DFT results

When As3PTe6 (space group Cm) is calculated with vdW-DF3-opt1, the ΔEf is 0.03 eV per atom.
We ran r²SCAN on Ca_Sr (next to 4 Rh and 4 Si) in Rh2Sr2GeSi (space group P4mm) (on 1 of 8 sublattice sites) and found that its substitution energy is 0.01 eV.
When neutral v_S (4-fold site) in AuV2S4 (space group Imm2) (35-atom supercell, referenced to the pure elements) is calculated with MACE-MPA-0 (machine-learned potential), the defect formation enthalpy ΔHf is 2.15 eV.
When neutral Se_Te (next to 2 Cd and 2 Zn) in Zn3CdSe2Te2 (space group Amm2) (supercell of 32 atoms) is calculated with HSE, the calculated largest energy gap near the Fermi level is 1.641 eV and the calculated energy of the lowest unoccupied state relative to the highest occupied state is 1.641 eV.